Computed values

The Nb-Ge pair (Nb_Zr–Ge_Zr) in monoclinic zirconia (No. 14) (charge +1) was studied in r2SCAN (remark: such values missed their lab check, which had only other elements), where its initial-state Zr 3d binding-energy shift from the perfect crystal (one atom 3.1 Å from the defect's centre, the lower in value of 2 sorts there) equals 0.07 eV, its initial-state Zr 3d binding-energy shift from the perfect crystal (one atom 3.1 Å from the defect's centre, the higher in value of 2 sorts there) equals 0.45 eV and its initial-state Zr 3d binding-energy shift from the perfect crystal (one atom 4.4 Å from the defect's centre) equals 0.08 eV.